1. Pd9Pt2Zn (space group P4/mmm): DFT (r2SCAN) Pd-projected spin moment magnitude from a calculation with spin-orbit coupling 0.15 μB, Pt-projected spin moment magnitude from a calculation with spin-orbit coupling 0.18 μB, total spin magnetization with SOC 1.64 μB per formula unit